* an α-In2Se3-type monolayer of AlGaSeTe2 (Te-Al-Se-Ga-Te from the bottom), the polar form is the one with its fourfold metal below, in a form with one fourfold metal, as in the polar form, but sheared, on the polar form's lattice: r²SCAN (remark: not checked against measurements; the gap closes away from the polar form, so it's sensitive to the k-mesh; the polar form is unstable) energy relative to the polar form -5.36 meV per 5-atom cell
* pristine amorphous Al<sub>2</sub>O<sub>3</sub> surface, one impact of a neutral 50 eV Ar atom, incidence along the surface normal, impact parameter 0.79 Å with respect to O at 0.6 Å depth and 0.88 Å with respect to Al at 1.2 Å depth, surface temperature 0 K, depth counted downward from the top host atom: r²SCAN molecular dynamics (remark: one trajectory, not a mean; a learned potential made the glass) kinetic energy of the slab (at 198.9 fs) 16.61 eV
* NiCl2 adsorbed on Ni/Si-terminated NiSi(111) precovered with 2.6 H per nm², 1.16 nm² cell: RPBE//rev-vdW-DF2 (remark: the same calculation in rev-vdW-DF2 missed its lab check on clean surfaces; the layer rearranges into a higher form than its reference, and a lower one may exist; it may split as it lands) adsorption energy (negative if bound) -2.73 eV, change in adsorption energy from the clean surface (positive if weaker) 0.22 eV
* the aqueous cleavage of the Y-O bond of Y(OH)2(H2O)-OY(OH)2(H2O) (a cluster model of Y2O3) by F⁻, 3 further explicit waters, etchant at 1 mol/L, a path on which the metal first binds the new group: ωB97M-V/SMD//B3LYP-D4 (remark: this method missed its lab check; in ωB97M-V/SMD it lies below a neighboring minimum, so is no barrier from that side; includes the metal's uptake of water; the metal may hold too few waters; forms with a further bridge, which can be much lower, were left out) Gibbs energy of the second transition state relative to the separated reactants (Y-O breaks and H transfer, 25 °C) -49.6 kJ/mol
* bare cubic TaN(100), distorted, F atom (bonded to B, and to Ta of the surface; one of 2 alike) of intact adsorbed BF3, coverage 0.65 per nm²: r²SCAN on r²SCAN+rVV10 geometries (remark: the thin slab distorts; the surface is metastable, as it has a lower form) Bader charge of F (ground state) -0.82 e, Bader charge of F (with the core hole, counting its charge) -0.06 e, adsorbate's gain of Bader electrons with the core hole (which overstates the charge transfer) 0.27
* Si–N bond cleavage by H<sub>3</sub>PO<sub>4</sub> together with H<sub>3</sub>O⁺ in the silicon nitride cluster model Si(NH<sub>2</sub>)<sub>2</sub>(OH)-NH<sub>2</sub> in aqueous solution, 3 extra explicit H2O, [preassociated etchant] = 1 M, associative mechanism: ωB97M-V/C-PCM//B3LYP-D4 (remark: this method missed its lab check; no saddle was found, so a constrained structure stands in for it) Gibbs energy of the first transition state relative to the separated reactants (Si-O forms, 25 °C) -21.1 kJ/mol
* W_6 on hydroxylated monoclinic HfO<sub>2</sub>(-111), terminal OH density 2.3 nm⁻², bridging OH density 2.3 nm⁻², lowest-energy structure lying parallel to the surface: r²SCAN+rVV10 (remark: a lower structure may have been missed; the flat form isn't level) shortest W-W distance within the cluster 2.23 Å, shortest distance to a surface O atom 2.00 Å, net Bader charge on the cluster 0.84 e, net Hirshfeld spin moment on the cluster 1.8 μB, adhesion energy against the free cluster frozen in this shape (positive if bound) 8.80 eV
* S substituting for O near the interface of amorphous HfO<sub>2</sub> on single-layer WS<sub>2</sub>, site in the amorphous HfO<sub>2</sub> film, 6.0 Å off interface 1, CN = 3 (Hf): TASK (remark: one site in one model; one charge is only metastable; the same calculation in HSE06 missed its lab check) transition level above valence band of monolayer WS2 (+1/0) -0.31 eV
* AlN(0001) with a 3:4 ratio of adsorbed F to top-layer Al, surface Al atom (bonded to 3 N and F; 1.8 Å below the adsorbate-free surface's top heavy atom) beside intact adsorbed InMe3, adsorbate coverage of 1.00 per nm²: r²SCAN ΔSCF on r²SCAN+rVV10 geometries (remark: its lab check passed, but had no case like this; the slab has an unscreened polarization field; partly dissociated, with a bond stretched by over 18%; the slab's own field lowers the top's lines by roughly 0.55 eV against the substrate's; at best metastable, as a reacted form is lower; a bond of the surface opens) core-level Al 2p3/2 binding-energy shift (relative to the substrate's own line) 0.88 eV, initial-state part of the Al 2p3/2 shift (relative to the substrate's own line) 0.61 eV
* carbon (No. 227), Al–vacancy pair (Al<sub>C</sub>–V<sub>C</sub>), charge 0, spin 1/2, about Cs symmetry, nucleus: C with 3 C at 1.50 to 1.52 Å and 1 Al at 2.02 Å, 3.0 Å from the atom with the most spin, mean of 2 alike: HSE principal ¹³C hyperfine value (smallest in size) -22.9 MHz, principal ¹³C hyperfine value (middle in size) -23.9 MHz, principal ¹³C hyperfine value (largest in size) -71.1 MHz, core-polarization part of the isotropic ¹³C hyperfine coupling 17.7 MHz
* Si(100)-(2×1):Cl with Cl–Si–Si–Cl dimers, Hf atom (in C13H17HfO; bonded to O and 10 C, and to Cl of the surface) of reacted Hf(MeCp)2Me(OMe) (split into C13H17ClHfO (with Cl from the slab, with no bond to the surface) and CH3 (on Si)), adsorbate coverage of 0.42 per nm²: HSE06 ΔSCF on r²SCAN+rVV10 geometries (remark: its lab check passed, but had no case like this; its calibration, in a metal, may not carry over; other products may be lower; less sure for a transition metal in a compound) core-level Hf 4f7/2 binding energy (from the vacuum level of the adsorbate-free surface, calibrated to one measured line) 20.89 eV
* Hf at the Σ5 (210)[001] symmetric tilt grain boundary in fcc Rh, one solute atom per 0.81 nm²: RPBE (remark: only its sign in r2SCAN was checked against measurements) Rice-Wang change in the work of separation per solute atom (negative if embrittling) (solute at its most stable site on either fracture surface) 0.16 eV
* substitutional fluorine impurity (F_O) in an amorphous oxide of In and Zn in the atomic ratio 1:1, fourfold O site in the pristine host with Zn at 1.97 Å and In at 2.17, 2.17 and 2.22 Å, E<sub>F</sub> = E<sub>C</sub>, ½F<sub>2</sub> and ½O<sub>2</sub> as references: r²SCAN (remark: a learned potential made the glass; not checked against measurements; one site in one model) formation energy (charge +1) -1.89 eV
* shorted MIM capacitor with a wurtzite AlN(0001) dielectric and Nb(111) electrodes, 8 cation layers thick, bcc Nb strained to match the film, abrupt interfaces, single domain: LDA on r²SCAN+rVV10 geometries (remark: the same calculation in r2SCAN+rVV10 missed its lab check; an electrode reconstructed; includes any change in the interface's bonding) change in the electron barrier on polarization switching (pointing away from the electrode minus toward it) -0.17 eV
* Te-site NH<sub>2</sub> substitutional in a freestanding trigonal-prismatic (2H) MoTe<sub>2</sub> monolayer: HSE (remark: not checked against measurements) formation energy when neutral (from N2 gas, H2 gas and solid Te) 0.70 eV
* atomic N adsorbed on hydroxylated MgO(111), with 13.1 bridging OH per nm², 1.09 adsorbates per nm²: r²SCAN+rVV10 (remark: at best metastable, as a reacted form is lower in r2SCAN+rVV10) deformation energy of the surface 0.00 eV, interaction energy of the deformed adsorbate and surface -0.11 eV, nonlocal dispersion term of the adsorption energy -0.06 eV, zero-point energy change on adsorption 0.01 eV
* OSG (SiCOH) with one methyl group per three Si atoms (modeled as Si<sub>30</sub>C<sub>10</sub>O<sub>55</sub>H<sub>30</sub>), reaction Si-CH3 + CH3OH → Si-OCH3 + CH4 of one molecule with one Si-CH3 bond, single site chosen for a low-energy product: bond length 1.83 Å, Si under attack with 3 O and 1 C neighbors, departing C with 3 H and 1 Si neighbors and angles to the bond of 110°, 111° and 112°: transition-state theory on r²SCAN+rVV10 (remark: not checked against measurements; the glass is a bond-switching model; no tunnelling or back reaction) log10 of the prefactor in s⁻¹ (including the zero-point term, 25 °C) 12.4, log10 of the rate constant in s⁻¹ (once the molecule is beside the bond, 400 °C) -5.4, log10 of the rate per bond in s⁻¹ (in equilibrium with the gas at 1 bar, 400 °C) -10.1, log10 of the prefactor in s⁻¹ (including the zero-point term, 400 °C) 11.5, log10 of the rate constant in s⁻¹ (once the molecule is beside the bond, 900 °C) 1.5, log10 of the rate per bond in s⁻¹ (in equilibrium with the gas at 1 bar, 900 °C) -4.2
* zinc-blende SiGe (F-43m), Tc on Si's site, an ordered alloy, charge 0, spin 1/2, about D2d symmetry, nucleus: Tc with 4 Ge at 2.42 to 2.43 Å, part of the defect and with the most spin: HSE (remark: transition-metal guests' couplings missed their lab check; the orbital term is left out, and may be large) principal ⁹⁹Tc hyperfine value (smallest in size) -0.71 MHz, principal ⁹⁹Tc hyperfine value (middle in size) -297 MHz, principal ⁹⁹Tc hyperfine value (largest in size) -297 MHz, core-polarization part of the isotropic ⁹⁹Tc hyperfine coupling -78.5 MHz
* amorphous In-Zn oxide (In:Zn = 1:3), O atom (bonded to 1 In and 3 Zn; 3.38 Å from the defect) at an O vacancy holding one H (charge -1; as H on metal; the missing O was bonded to 1 In and 3 Zn; nearest metals In at 1.5 Å, Zn at 1.8 Å, Zn at 1.9 Å, Zn at 2.2 Å and In at 3.3 Å): LAK on r²SCAN geometries (remark: such values missed their lab check; a learned potential made the glass; it may ionize in a larger cell; metals trap two of the electrons, and in HSE06 such forms are almost never as stable as charge +1; the sign means little, as η is near 1) quadrupole coupling C_Q of ¹⁷O 2.54 MHz
* H_i in a-In-Si-Zn-O (In:Si:Zn = 3:1:2): HSE (remark: a learned potential made the glass; not checked against measurements; the RPA puts such levels lower in energy; some of its traps are shallow in r2SCAN, and may ionise in a larger cell) standard deviation over sites of the transition level (+1/-1) 0.26 eV, standard deviation over sites of the transition level (+1/-1, after any downhill hop at each charge) 0.25 eV
* PtSSe/SnS<sub>2</sub> van der Waals bilayer in AbC BcA stacking, upper PtSSe layer with Se facing SnS<sub>2</sub>, S facing vacuum and Pt in between, stacking sequence read from the bottom up, capital letters denote anions, lattice-matched by strain: LDA (remark: not checked against measurements) energy relative to AbC AbC stacking -5.86 meV per unit cell, interlayer spacing between the facing atomic planes 2.799 Å, electrostatic potential step (vacuum above minus below) -623.3 mV, interlayer shear mode of rigid layers 21.2 cm-1, interlayer breathing mode of rigid layers 34.6 cm-1
* Co substituting for Ni at the Σ5 (310)[001] symmetric tilt grain boundary in fluorite NiSi2, substituting for Ni 2.7 Å from the boundary plane, one solute atom per 0.92 nm²: r²SCAN (remark: not checked against measurements) segregation energy from a substitutional site in bulk NiSi2 (negative if bound) 0.22 eV
* 3C-silicon carbide (No. 216), B–B defect pair (B<sub>C</sub>–B<sub>C</sub>), 3C polytype, charge +1, spin 1/2, about Cs symmetry, nucleus: Si with 3 C at 1.88 to 1.89 Å and 1 B at 1.94 Å, 1.94 Å from the atom with the most spin, mean of 2 alike: HSE (remark: probably depends on the cell's size; the isotropic part lacks core polarization) principal ²⁹Si hyperfine value (smallest in size) 8.99 MHz, principal ²⁹Si hyperfine value (middle in size) 9.91 MHz, principal ²⁹Si hyperfine value (largest in size) 10.1 MHz
* amorphous As<sub>2</sub>Se<sub>3</sub> network, one CH4 molecule, bottleneck of one cell, d(center–nearest atom) = 2.43 Å in the unperturbed host, guest–host d<sub>min</sub> = 2.44 Å for H···Se: r²SCAN on r²SCAN+rVV10 geometries (remark: not checked against measurements; a learned potential made the glass; a lower path may be missing) barrier to permeation (highest point of the easiest path through the glass, relative to the free gas) 1.04 eV, barrier to diffusion (highest point of the easiest path through the glass, relative to the lowest site) 0.97 eV